Simulation summary

[DFT-r2SCAN] Ru2LaBaGe2 [P4mm]: DOS near EF (about ±0.2 eV) = 0.636 states/eV per atom, polarization-averaged intraband plasma energy = 2.336 eV, ab-plane unscreened plasma frequency = 2.310 eV, free-carrier plasma energy in the c direction = 2.387 eV, ⟨ρλ⟩ (orientational average) = 27.52 10⁻¹⁶ Ω m², in-plane ρλ product = 28.88 10⁻¹⁶ Ω m²
[DFT (LDA)] InCu2Ca [P4/mmm]: DOS near EF (about ±0.2 eV) = 0.391 states/eV per atom, mean carrier speed at the Fermi energy = 7.444 10⁵ m/s
[DFT-PBEsol] ScW5 [Cmmm]: DOS near EF (about ±0.2 eV) = 0.626 states/eV per atom, G_Hill = 101.0 GPa, aggregate Young's modulus Y (VRH) = 267.0 GPa, VRH Poisson's ratio = 0.322, longitudinal sound velocity vl (polycrystalline) = 4.816 km/s, aggregate shear-wave velocity VS = 2.468 km/s
[DFT-HSE06] CrB3 [R-3m] (remark: doubtful: the average over energy may be far from the value at the Fermi level itself, and can even change the other way): DOS near EF (about ±0.2 eV) = 0.048 states/eV per atom